Task: estimate the r²SCAN+rVV10 result for the reaction Si-H* + GeBr4 → Si-GeBr3* + HBr (ligand exchange on a hydrogen-ended surface) on H:Si(100)-2×1 with both atoms of every dimer singly terminated (simulation box cross-sectional area: 1.18 nm2).
Answer: H-Br distance at the transition state (a bond that the reaction forms) 2.20 Å, Ge-Si distance at the transition state (a bond that the reaction forms) 2.97 Å, Si-H distance at the transition state (a bond that the reaction breaks) 1.79 Å, Ge-Br distance at the transition state (a bond that the reaction breaks) 3.27 Å and lower bound on the transition state's imaginary frequency 435 cm-1